According to r²SCAN, Mg₃RhIr₂Sn₃ (No. 189) has a L* of 75, a CIE a* of 0.00, a b* value of 12 and a colour coordinate C* (CIELAB) of 12.
At the r²SCAN level, Rh₂TaGa (No. 139) shows a L* of 77, a CIE a* of -1, a b* value of -1 and a colour coordinate C* (CIELAB) of 2.
At the r²SCAN+rVV10 level, BaLaIr (P-3m1) shows a L* of 58, a CIE a* of -4, a b* value of -7 and a colour coordinate C* (CIELAB) of 8.
At the r²SCAN level, Sc2NiPt (Fm-3m) shows a L* of 67, a CIE a* of 6, a b* value of 12 and a colour coordinate C* (CIELAB) of 14.